formula	symmetry	case	method	remark	result
the gas-phase ion-pair formation e⁻ + InMe3(NH3) → InMe3⁻ + NH3⁺ + e⁻	-	-	PBE0-D3(BJ)//ωB97X-D3(BJ)	not checked against measurements	Eth (thermochemical, 0 K) 10.39 eV
rutile TiO2 with 1 In for Ti and 1 interstitial Li in 8 formula units	-	lowest arrangement found, stress-free, space group P1	DD-PBE0 on r²SCAN+rVV10 geometries	not checked against measurements	computed band gap Eg 3.6 eV
Cu3Sn	P6_3/mmc	J ⟂ [-12-10] within the (10-11) surface plane, single crystal, Fuchs-Sondheimer-type diffuse surfaces with p = 0	r²SCAN + a Boltzmann size-effect model	not checked against measurements; its bulk resistivity comes from a calculation that missed its lab check	thin-film resistivity at 295 K and 5 nm thickness 18.8 μΩ·cm; thin-film resistivity at 295 K and 10 nm thickness 13.0 μΩ·cm; thin-film resistivity at 295 K and 20 nm thickness 9.93 μΩ·cm
dissociative attachment of a free electron to ZrHF (gas phase, products ZrF⁻ and H)	-	-	B2GP-PLYP-D3(BJ)//ωB97X-D3(BJ)	not checked against measurements; spin-contaminated	Eth (thermochemical, 0 K) 2.19 eV
the gas-phase oxidative addition Rh(C2H4)Cp + NH3 → RhH(C2H4)(NH2)Cp	-	-	ωB97M-V//ωB97X-D3(BJ)	-	Eckart transmission coefficient for the highest-energy transition state at 100 °C 1.9; Eckart transmission coefficient for the highest-energy transition state at 200 °C 1.5; Eckart transmission coefficient for the highest-energy transition state at 300 °C 1.3; Eckart transmission coefficient for the highest-energy transition state at 400 °C 1.2
gas-phase reaction AlH2(hfac) → Al(hfac) + H2	-	hfac: hexafluoroacetylacetonate	r²SCAN+rVV10//ωB97M-V	the same calculation in ωB97M-V missed its lab check on main-group barriers	enthalpy barrier at 298 K for one step 298.0 kJ/mol
β-Si3N4(0001) with a mixed termination of 6.0 NH and 6.0 Cl per nm²	-	etch step (*N)2(*NH)SiCl + HCl(g) → (*N)2SiCl2···*NH2 (HCl adding across the Si-N back bond (to *NH)), simulation cell of 1.50 nm²	transition-state theory on HSE06-D3(BJ)//r²SCAN+rVV10 with a ωB97M-V cluster correction	r2SCAN+rVV10 missed its lab check on barriers	log₁₀ of the barrier-crossing rate (s⁻¹ per free site) from the gas phase at 25 °C and 1 Torr -31.9; log₁₀ of the barrier-crossing rate (s⁻¹ per free site) from the gas phase at 250 °C and 1 Torr -17.4; log₁₀ of the barrier-crossing rate (s⁻¹ per free site) from the gas phase at 600 °C and 1 Torr -9.6; log10 of the rate constant in s⁻¹ for passage from the adsorbed state through the TS at 25 °C -25.4
H5La2	I4_1/amd	r2SCAN lattice parameters and atomic positions	r²SCAN + Boltzmann transport with a constant mean free path	this method missed its lab check; the mean Hall coefficient's sign depends on the scattering that is assumed; the bands' parts of the mean Hall coefficient nearly cancel, so unequal scattering could change even its sign	ordinary Hall coefficient for B ∥ a and ωcτ ≪ 1 at 295 K (RH < 0 for electrons) -5.80 ×10⁻¹⁰ m³/C; ordinary Hall coefficient R0 in the low-field limit (T = 295 K, H ∥ c, negative for electrons) 8.66 ×10⁻¹⁰ m³/C; 295 K ordinary Hall coeff. (low field, avg. over directions, − for electrons, + for holes) -0.978 ×10⁻¹⁰ m³/C
oxygen vacancy in amorphous Ga2O3	-	sample #4, 180 atoms	HSE06 + transition-state theory with r²SCAN prefactors	a learned potential made the glass; not checked against measurements; corrected for the glass's own relaxation; a lower path may be missing	log10 of the defect diffusion coefficient in cm²/s for charge state +2 at 100 °C -22.2; log10 of the defect diffusion coefficient in cm²/s for charge state +2 at 200 °C -17.7; log10 of the defect diffusion coefficient in cm²/s for charge state +2 at 300 °C -14.9; log10 of the defect diffusion coefficient in cm²/s for charge state +2 at 400 °C -13.0
the aqueous equilibrium [Sn(OH)4(H2O)2] + C5H8O2 ⇌ [Sn(C5H7O2)(OH)3(H2O)] + 2 H2O	-	ligand, in any protonation state: acetylacetonate	DLPNO-CCSD(T)/CBS//B3LYP-D4 plus ωB97M-V/SMD solvation with no outer waters	not checked against measurements, and ωB97M-V/SMD's mean absolute error on binding constants is 8.1 log units	log K at 25 °C 4.6
gas-phase reaction AsMe2(NHtBu) → AsMe2 + NHtBu	-	-	a collision-limit estimate on CCSD(T)//PBE0-D3(BJ)	not checked against measurements	log10 of an upper bound on the high-pressure rate constant in s⁻¹ at 200 °C -9.7; log10 of an upper bound on the high-pressure rate constant in s⁻¹ at 300 °C -4.5; log10 of an upper bound on the high-pressure rate constant in s⁻¹ at 400 °C -0.9
a-InGaZnO4 with 6.9 OH/nm²	-	reaction O-H* + Si(OEt)4 → O-Si(OEt)3* + EtOH (first ligand exchange), A = 1.16 nm² per surface cell	r²SCAN+rVV10	this method missed its lab check on barriers; one patch of a glass that a learned potential made	apparent activation energy (TS relative to the separated reactants) -0.62 eV; reverse barrier height with respect to the products in their adsorbed state 1.21 eV; energetic span δE, max(Ej − Ei) with state j after state i, desorption included 0.72 eV
free-standing (011) slab of polar orthorhombic (Pca21) ZrO2 with 4 cation layers	-	Ps along c, 1 × (F⁻ adsorbed on the + face, F replacing O on the − face) per cell of area 38 Å²	r²SCAN+rVV10	not checked against measurements	ECN of cation layer 1 from the P+ surface 5.6; ECN of cation layer 2 from the P+ surface 6.4; ECN of cation layer 3 from the P+ surface 6.6; ECN of cation layer 4 from the P+ surface 5.1
2H-MoSe2 (P63/mmc) with Cl on 2.08% of the Se sites (6.7×10²⁰ cm⁻³)	-	bulk layered crystal, periodic array of neutral dopants, at the undoped r2SCAN+rVV10 lattice, no spin-orbit coupling	r²SCAN on r²SCAN+rVV10 geometries	not checked against measurements	energy of the conduction valley at 0.25 of the way from K to H relative to the band edge (undoped host) 0.179 eV; change on doping in the energy of the conduction valley at 0.25 of the way from K to H relative to the band edge 0.050 eV; depth of the valence valley at K below the valence band edge (undoped host) 0.323 eV; change on doping in the depth of the valence valley at K below the valence band edge -0.003 eV
(-111)-oriented monoclinic HfO2 after surface hydroxylation (2.3 × 10¹⁴ terminal and 2.3 × 10¹⁴ bridging OH groups/cm²)	-	N atom (in C6H6N; bonded to H and C, and to Hf of the surface; accepting an H bond from O) of the adsorbed product of the step OH* + aniline → NHPh* + H2O, adsorbed at an areal density of 0.76/nm²	HSE06 ΔSCF on r²SCAN+rVV10 geometries	its lab check passed, but had no case like this; the product may have lower forms	N 1s core-level binding energy (CLBE, from the surface's pre-adsorption vacuum level, aligned to one measured peak) 402.49 eV
single Ru adatom at a close-packed step on vicinal Ir(100)	-	-	transition-state theory on PBEsol with r²SCAN+rVV10's prefactor	the same calculation in r2SCAN+rVV10 missed its lab check on barriers; functionals disagree on its spin	rate constant k(25 °C) per path for hops along the step's lower edge 8.5e-07 s⁻¹; rate constant k(100 °C) per path for hops along the step's lower edge 0.0053 s⁻¹; rate constant k(250 °C) per path for hops along the step's lower edge 110 s⁻¹; rate constant k(400 °C) per path for hops along the step's lower edge 28000 s⁻¹